Calculated properties

## AlCu2Ti [P4mm], neutral Al vacancy (VAl) (site 1 of 3), 48-atom cell, μ_i = μ_i(pure element)
GGA-PBEsol results
remark: doubtful
formation energy E_f: 2.2 eV

## RbMnVBr6 [P312], neutral H interstitial, 27-atom cell, from the pure elements
SevenNet-0 (machine-learned potential) results
formation energy E_f: 0.6 eV

## Na3Sr2CaSb2Bi [Amm2], neutral Na vacancy (VNa) (site 2 of 2), 36-atom cell, μ_i = μ_i(pure element)
DFT-LDA results
remark: doubtful: it includes the strain energy of another functional's geometry
formation energy E_f: 1.6 eV

## Ni2Zr3Ge4 [C2/m], neutral Ge vacancy (3-fold site), 27-atom cell, from the pure elements
GGA-PBEsol results
formation energy E_f: 2.8 eV

## La2Cu2GeSn [P-6m2], neutral La vacancy (VLa), 24-atom cell, μ_i = μ_i(pure element)
r²SCAN+SOC results
remark: doubtful: it includes the strain energy of another functional's geometry
formation energy E_f: 4.4 eV

## InGa6P7 [R3m], neutral Ga vacancy (site 5 of 6), 42-atom cell, from the pure elements
MACE-MPA-0+D3(BJ) (machine-learned potential) results
formation energy E_f: 3.1 eV

## Ga6PAs2Sb3 [P1], neutral Ga vacancy (VGa) (site 2 of 6), 24-atom cell, μ_i = μ_i(pure element)
HSE06 hybrid DFT results
remark: doubtful: it includes the strain energy of another functional's geometry
formation energy E_f: 2.7 eV

## Cu2TeBr6 [R-3], neutral Cu vacancy, 36-atom cell, from the pure elements
r²SCAN+D4 results
formation energy E_f: 0.4 eV

## InSc2YN [P4/mmm], neutral H in an interstitial position (H_i), 30-atom cell, μ_i = μ_i(pure element)
optB88-vdW results
remark: doubtful: it includes the strain energy of another functional's geometry
formation energy E_f: 0.0 eV

## MoCu2Te4 [I-4], neutral Cu vacancy (VCu), 35-atom cell, μ_i = μ_i(pure element)
rVV10 results
remark: doubtful
formation energy E_f: 0.8 eV

## AlAu3Pd4 [I4/mmm], neutral Au vacancy (VAu) (next to 4 Au and 8 Pd), 32-atom cell, μ_i = μ_i(pure element)
r2SCAN meta-GGA results
formation energy E_f: 1.4 eV

## Ni5PdSe8 [I-4m2], neutral Ni vacancy (VNi) (4-fold site), 28-atom cell, μ_i = μ_i(pure element)
OFR2 results
remark: doubtful: it includes the strain energy of another functional's geometry
formation energy E_f: 0.6 eV

## V3Mo3Sn2 [R32], neutral Mo-on-Sn antisite, 32-atom cell, from the pure elements
r²SCAN+SOC results
remark: doubtful: it includes the strain energy of another functional's geometry
formation energy E_f: 0.6 eV

## Ta3NbTi2C6 [P3m1], neutral Ti vacancy (site 1 of 2), 48-atom cell, from the pure elements
r2SCAN meta-GGA results
formation energy E_f: 6.6 eV

## Ti6CN [P-31c], neutral C vacancy (VC), 48-atom cell, μ_i = μ_i(pure element)
r²SCAN+rVV10 results
formation energy E_f: 2.2 eV

## RhNi3Ge4 [Pm], neutral Ge vacancy (site 1 of 4), 32-atom cell, from the pure elements
GGA-PBEsol results
formation energy E_f: 2.7 eV